| formula | case | method | remark | result |
|---|---|---|---|---|
| gas-phase reaction SnCl3(OAc) → SnCl3 + OAc | - | a collision-limit estimate on ωB97M(2)//PBE0-D3(BJ) | not checked against measurements | common logarithm of an upper bound on the high-pressure-limit rate constant in s⁻¹ at 200 °C -20.4; common logarithm of an upper bound on the high-pressure-limit rate constant in s⁻¹ at 300 °C -13.4; common logarithm of an upper bound on the high-pressure-limit rate constant in s⁻¹ at 400 °C -8.5 |
| antipolar orthorhombic (Pbca) Hf0.5Zr0.5O2 with Si on 6.25% of the cation sites | clamped to the polar phase's (001) plane at +3% biaxial strain, in its own lowest orientation, one quasi-random Hf15Zr15Si2O64 cell | DFT-r2SCAN | not checked against measurements | energy relative to the monoclinic film 140.8 meV per formula unit |
| a-SiO2 with 4.1 Si-CH3 groups/nm² | etch step (*O)3Si(CH3) + HF(g) + NH3(g) → (*O)2SiF(CH3) + *OH + NH3(g) (HF breaking the Si-O back bond, with NH3 as the proton's relay), at the Si that starts bonded to O at 1.62, O at 1.64, O at 1.67 and C at 1.85 Å, whose 1.62 Å bond breaks, 1.45 nm² cell | transition-state theory on HSE06-D3(BJ)//r2SCAN+rVV10 with a CCSD(T) cluster correction | r2SCAN+rVV10 missed its lab check on barriers; may include the release of crowding strain; one patch of a glass that a learned potential made; one site of one small amorphous model; the products lie above the transition state | base-10 logarithm of the first-order rate constant in s⁻¹ for reaction of the adsorbed reactant at 25 °C -0.1; base-10 logarithm of the first-order rate constant in s⁻¹ for reaction of the adsorbed reactant at 250 °C 4.9; base-10 logarithm of the first-order rate constant in s⁻¹ for reaction of the adsorbed reactant at 600 °C 7.5 |
| Ruddlesden-Popper phase Ba2HfO4 | (001) film at -2% biaxial strain, space group I4/mmm, the ideal Ruddlesden-Popper cell's axes a ≤ b, single domain at 0 K and fixed strain | r2SCAN+rVV10 with PBEsol's Born charges and ε∞ | not checked against measurements | average static permittivity ⟨ε_s⟩ 23.3; static ε_r perpendicular to the film surface 20.4; static relative permittivity along the a axis 24.8; total (electronic + ionic) dielectric constant along b 24.8; c-axis static dielectric constant 20.4 |